Calculated properties

With PBEsol, we obtain for ordered PtGe0.4Si0.6 (space group C2/m) a lowest optical phonon at the zone centre (negative if imaginary) of -59.42 cm⁻¹.
With MACE-MPA-0 (machine-learned potential), we obtain for BGa3In (space group Pm-3m) a lowest optical phonon at the zone centre (negative if imaginary) of -34.54 cm⁻¹.